magnesium oxide (Fm-3m, #225), F–B complex (F_O–B_Mg), charge +1, spin 1/2, about Cs symmetry, nucleus: Mg with 6 O at 2.04 to 2.11 Å and 1 B at 2.54 Å, 2.54 Å from the atom with the most spin, mean of 2 alike; HSE06; e²qQ/h for ²⁵Mg -1.38 MHz; asymmetry parameter of the electric-field-gradient (EFG) tensor 0.23; ∫(ρ↑ − ρ↓) dV over the atom's Voronoi cell 0.006 electrons; l = 0 projected spin population in the atom's PAW sphere 0.002 electrons